Calculated properties

When a neutral Se atom on P's site in clean InP(001)-2×4 with mixed dimers (2.77 nm² cell) is calculated with r2SCAN+rVV10 (remark: the reference's carrier lies at the surface, so it depends on that one's depth), the mean Se–host bond length with Se in the top atomic layer is 2.72 angstrom, the average selenium–host bond length (selenium in the third atomic layer) is 2.73 angstrom, the average selenium–host bond distance in the fifth atomic layer is 2.71 angstrom and the mean length of the Se atom's bonds to the host (in the seventh atomic layer) is 2.74 Å.